First-principles data

- hexagonal lanthanum oxide, complex formed by La-site Al and an O monovacancy, charge +1, spin 1/2, on the O site with 6 La at a mean 2.73 Å, about Cs symmetry, nucleus: La with 6 O at 2.34 to 2.70 Å, with the most spin: PBEsol on HSE06 geometries spin density integrated over the atom's Voronoi cell 0.173 electrons